First-principles data

| Crystal | Case | Functional | Remark | Result |
|---|---|---|---|---|
| clean TiN(100) | Co(CO)3(NO) adsorbed on a full inhibitor layer of butanethiol (bound by BuSH → C4H9S* + ½ H2; 5.6 per nm²), less one molecule per cell,, 1.78 nm² cell | r2SCAN+rVV10 | its electronic state is in doubt; the reference layer relaxed to a lower form | d(O_mol···H_inh), shortest 2.55 Å; vertical distance of the precursor's Co above the undisturbed layer's highest heavy atom 2.2 Å; Bader net charge of the adsorbate -0.01 e |
| bare W(110) | tricarbonyl(cycloheptatriene)molybdenum adsorbed on a full inhibitor layer of butanethiol (bound by BuSH → C4H9S* + ½ H2; 6.1 per nm²), less one molecule per cell,, 1.48 nm² cell | r2SCAN+rVV10 | it binds more strongly between the inhibitors; the reference layer relaxed to a lower form | d(O_mol···H_inh), shortest 2.54 Å; Bader net charge of the adsorbate -0.20 e |
| clean (111) surface of copper | RuO4 adsorbed on a full inhibitor layer of 1-octanethiol (bound by OctSH → C8H17S* + ½ H2; 6.1 per nm²), 1.48 nm² cell | r2SCAN+rVV10 | - | d(O_mol···H_inh), shortest 2.50 Å; vertical distance of the precursor's Ru above the undisturbed layer's highest heavy atom 3.0 Å; Bader net charge of the adsorbate -0.34 e |